When SnSiC2 (space group R3m) is calculated with SevenNet-l3i5 (machine-learned potential), the shear modulus (Hill average) is 91.96 GPa, the Young's modulus (Hill average) is 231.1 GPa, the elastic constant C11 is 302.3 GPa, the elastic constant C12 is 102.1 GPa, the elastic constant C13 is 66.73 GPa and the elastic constant C33 is 347.0 GPa. When LiHgPO4 (space group Pnma) is calculated with SevenNet-0 (machine-learned potential), the shear modulus (Hill average) is 13.35 GPa, the Young's modulus (Hill average) is 37.50 GPa, the Poisson's ratio (Hill average) is 0.405, the longitudinal speed of sound in a polycrystal is 3.829 km/s, the transverse speed of sound in a polycrystal is 1.533 km/s and the elastic Debye temperature is 222.0 K. We ran MACE-MPA-0 (machine-learned potential) on Ga3Al2NAs4 (space group R3m) and found that its shear modulus (Hill average) is 21.52 GPa, its Young's modulus (Hill average) is 58.76 GPa, its elastic constant C11 is 95.40 GPa, its elastic constant C12 is 70.02 GPa, its elastic constant C13 is 45.05 GPa and its elastic constant C33 is 144.7 GPa. When IrSi (space group P2_13) is calculated with PET-MAD-S 1.6 (machine-learned potential), the shear modulus (Hill average) is 78.37 GPa, the Young's modulus (Hill average) is 209.4 GPa, the elastic constant C11 is 298.6 GPa, the elastic constant C12 is 170.6 GPa, the elastic constant C44 is 89.75 GPa and the Poisson's ratio (Hill average) is 0.336.